DFT results

monoclinic hafnium(IV) oxide, complex formed by a lanthanum-on-hafnium substitution and a carbon-on-oxygen substitution, charge -1, on the O site with 4 Hf at 2.14 to 2.25 Å, atom: Hf with 6 O at 2.02 to 2.38 Å and 1 C at 2.09 Å, 2.1 Å from the defect; HSE06 ΔSCF on r²SCAN geometries (remark: such values missed their lab check, which had only other elements; the frozen core may make Hf's shifts 10 to 20% too large); core-level Hf 4f binding-energy shift (relative to the perfect crystal): -1.20 eV
aluminium nitride, complex formed by a hydrogen interstitial and a hafnium-on-aluminum substitution, charge 0, atom: Hf with 1 H at 1.85 Å and 4 N at 2.04 to 2.11 Å, part of the defect; r²SCAN ΔSCF (remark: such values missed their lab check, which had only other elements; the frozen core may make Hf's shifts 10 to 20% too large); core-level Hf 4f binding-energy shift (relative to Hf on Al's site at charge +1): -0.90 eV; initial-state part of the Hf 4f shift (relative to Hf on Al's site at charge +1): -0.87 eV; final-state (screening) part of the Hf 4f shift (relative to Hf on Al's site at charge +1): -0.03 eV
a-HfO$_2$-coated a-SiO$_2$, Hf atom (bonded to 7 O at 2.04 to 2.29 Å; bonded to the added O; 3.1 Å into the amorphous HfO2 from the interface) at interstitial O (charge -2; 1.1 Å into the amorphous HfO2 from the interface) in a stack; HSE06 ΔSCF (remark: atoms' shifts narrowly missed their lab check; one small model of the interface; the frozen core made Hf's shifts 21% too large in test molecules); core-level Hf 4f binding-energy shift (relative to the mean line inside the amorphous HfO2 without the defect): -0.21 eV
a-HfO$_2$-coated a-In$_3$GaZn$_2$O$_8$, Hf atom (bonded to 5 O at 1.96 to 2.07 Å; 2.3 Å from the defect's centre; 2.1 Å into the amorphous HfO2 from the interface) at an O vacancy with added 2 H (charge +4; at the interface) in a stack; HSE06 ΔSCF (remark: atoms' shifts narrowly missed their lab check; one small model of the interface; includes a wider rearrangement of the stack; the passivant doesn't stay bonded at the defect; the frozen core made Hf's shifts 21% too large in test molecules); core-level Hf 4f binding-energy shift (relative to the mean line inside the amorphous HfO2 without the defect): 1.04 eV